DFT results

| compound | space group | method | result |
|---|---|---|---|
| Al9Co2 | P2_1/c | DFT (r2SCAN) | bulk modulus 116 GPa |
| Li2Ca3NiO6 | C2/m | hybrid DFT (HSE06) | theoretical least direct gap 2.67 eV |